Task: estimate the r2SCAN result for TaNiTi2 (P4/mmm).
Answer: density 8.986 g/cm³, mean distance to the nearest neighbour 2.677 Å, lattice constant a 2.927 Å, lattice constant c 7.235 Å and mean distance from the Ti site to its 4 nearest neighbours 2.600 Å

Task: estimate the r2SCAN result for Pt$_3$Si$_2$SnTi$_3$ (Imm2).
Answer: density 9.373 g/cm³, mean distance to the nearest neighbour 2.514 Å, lattice constant a 4.219 Å, lattice constant b 12.67 Å, lattice constant c 5.990 Å and mean distance from the Sn site to its 10 nearest neighbours 2.875 Å

Task: estimate the r²SCAN+D3(BJ) result for C$_2$N$_2$S$_2$Zn (P2$_1$/c).
Answer: density 2.446 g/cm³, mean distance to the nearest neighbour 1.408 Å, lattice constant a 5.334 Å, lattice constant b 3.768 Å, lattice constant c 12.29 Å and β of the conventional cell 94.15 °

Q: What does r2SCAN give for GeO$_4$Pt (Cmmm)?
A: The density is 9.012 g/cm³, the mean distance to the nearest neighbour is 1.912 Å, the lattice constant a is 6.339 Å, the lattice constant b is 6.350 Å, the lattice constant c is 3.037 Å and the mean distance from the Ge site to its 6 nearest neighbours is 1.906 Å.

Task: estimate the r2SCAN result for Be$_8$OSe$_7$ (P3m1).
Answer: density 4.235 g/cm³, mean distance to the nearest neighbour 2.052 Å, lattice constant a 7.082 Å, lattice constant c 5.786 Å, mean distance from O to its 4 nearest neighbours 1.780 Å and mean distance from Se to its 4 nearest neighbours 2.237 Å

Task: estimate the r2SCAN result for Ag$_2$BaLaSb$_2$ (P$\bar{3}$m1).
Answer: density 6.903 g/cm³, mean distance to the nearest neighbour 3.003 Å, lattice constant a 4.771 Å, lattice constant c 8.977 Å and mean distance from the Ag site to its 3 nearest neighbours 2.767 Å

Task: estimate the HSE06 result for Br$_3$ClGeNa$_2$ (Amm2).
Answer: density 3.170 g/cm³, mean distance to the nearest neighbour 2.793 Å, lattice constant a 4.110 Å, lattice constant b 11.65 Å, lattice constant c 8.617 Å and mean distance from Br to its 4 nearest neighbours 2.936 Å

Q: What does PBEsol give for TiNi2Al9 (P-1)?
A: The density is 3.880 g/cm³, the mean distance to the nearest neighbour is 2.597 Å, the lattice constant a is 5.491 Å, the lattice constant b is 5.914 Å, the lattice constant c is 6.217 Å and the mean distance from Ni to its 12 nearest neighbours is 2.704 Å.

Task: estimate the r2SCAN result for LiNOTi (P$\bar{6}$m2).
Answer: density 3.515 g/cm³, mean distance to the nearest neighbour 1.962 Å, lattice constant a 3.399 Å, lattice constant c 4.005 Å and mean distance from the Ti site to its 5 nearest neighbours 1.978 Å

Q: What does r2SCAN give for Hg$_4$S$_3$Se (R3m)?
A: The density is 7.546 g/cm³, the mean distance to the nearest neighbour is 2.577 Å, the lattice constant a is 4.234 Å, the lattice constant c is 41.56 Å and the mean distance from the Hg site to its 4 nearest neighbours is 2.595 Å.

Task: estimate the r2SCAN result for ZrCuGa2 (P4/nmm).
Answer: density 7.390 g/cm³, mean distance to the nearest neighbour 2.675 Å, lattice constant a 3.934 Å, lattice constant c 8.544 Å and mean distance from the Ga site to its first shell of neighbours 2.781 Å

Task: estimate the r2SCAN result for L12 Pt3In (Pm-3m).
Answer: density 17.97 g/cm³, mean distance to the nearest neighbour 2.839 Å, lattice constant a 4.014 Å and mean distance from the In site to its 12 nearest neighbours 2.839 Å
Experimentally, it has a density of 18.33 g/cm³ (yixunite, given as specific gravity) and a = 3.99 Å (Cu3Au type).

Task: estimate the r2SCAN result for CuGaGe (F$\bar{4}$3m).
Answer: density 7.008 g/cm³, mean distance to the nearest neighbour 2.512 Å, lattice constant a 5.800 Å and mean distance from the Cu site to its 8 nearest neighbours 2.512 Å

Q: What does PBEsol give for Ru6GeSi2 (P-62m)?
A: The density is 10.03 g/cm³, the mean distance to the nearest neighbour is 2.373 Å, the lattice constant a is 6.064 Å, the lattice constant c is 3.822 Å and the mean distance from the Ru site to its first shell of neighbours is 2.648 Å.

Task: estimate the r2SCAN result for CsKO$_4$P$_2$ (C2).
Answer: density 3.258 g/cm³, mean distance to the nearest neighbour 1.942 Å, lattice constant a 7.066 Å, lattice constant c 4.930 Å, β of the conventional cell 116.9 ° and mean distance from the P site to its 4 nearest neighbours 1.798 Å

Task: estimate the r2SCAN result for AlIn$_3$P$_3$Sb (Pmm2).
Answer: density 4.593 g/cm³, mean distance to the nearest neighbour 2.501 Å, lattice constant a 4.231 Å, lattice constant b 8.387 Å, lattice constant c 5.972 Å and mean distance from the P site to its 4 nearest neighbours 2.544 Å

Task: estimate the PBEsol result for CoCu$_2$Se$_4$Si (I$\bar{4}$2m).
Answer: density 5.513 g/cm³, mean distance to the nearest neighbour 2.341 Å, lattice constant a 5.415 Å, lattice constant c 10.89 Å and mean distance from the Si site to its 4 nearest neighbours 2.333 Å
In the lab, CoCu2Se4Si (orthorhombic, Pmn21) shows a density of 5.32 g/cm³ (calculated from X-ray cell).

Q: What does r2SCAN give for LaMo2C2 (I4/mmm)?
A: The density is 7.766 g/cm³, the mean distance to the nearest neighbour is 2.387 Å and the mean distance from Mo to its 4 nearest neighbours is 2.231 Å.

Q: What does r2SCAN give for Sn3PbGe4Si4 (P1)?
A: The density is 5.180 g/cm³, the mean distance to the nearest neighbour is 2.479 Å, the lattice constant a is 7.212 Å, the lattice constant b is 7.255 Å, the lattice constant c is 7.261 Å and the mean distance from Sn to its 4 nearest neighbours is 2.674 Å.

Q: What does r2SCAN give for NiTa$_2$Ti$_3$ (R$\bar{3}$m)?
A: The density is 9.658 g/cm³, the mean distance to the nearest neighbour is 2.637 Å, the lattice constant a is 5.333 Å, the lattice constant c is 11.81 Å and the mean distance from the Ti site to its 6 nearest neighbours is 2.611 Å.

Q: What does r2SCAN give for CdF$_6$Pb (R$\bar{3}$)?
A: The density is 7.414 g/cm³, the mean distance to the nearest neighbour is 2.136 Å, the lattice constant a is 6.837 Å, the lattice constant c is 7.197 Å and the mean distance from the Cd site to its 12 nearest neighbours is 2.613 Å.

Q: What does r2SCAN give for GaInNb (Cmcm)?
A: The density is 8.359 g/cm³, the mean distance to the nearest neighbour is 2.751 Å, the lattice constant a is 4.018 Å, the lattice constant b is 14.18 Å, the lattice constant c is 3.868 Å and the mean distance from the Ga site to its 12 nearest neighbours is 2.956 Å.

Task: estimate the r2SCAN result for Hf$_3$N$_4$Zr (Pmm2).
Answer: density 12.09 g/cm³, mean distance to the nearest neighbour 2.264 Å, lattice constant a 3.153 Å, lattice constant b 5.444 Å, lattice constant c 5.464 Å and mean distance from the Zr site to its 6 nearest neighbours 2.290 Å

Q: What does r2SCAN give for N$_4$Nb$_2$WZr (P3m1)?
A: The density is 9.919 g/cm³, the mean distance to the nearest neighbour is 2.181 Å, the lattice constant a is 2.977 Å, the lattice constant c is 11.28 Å and the mean distance from the W site to its 6 nearest neighbours is 2.155 Å.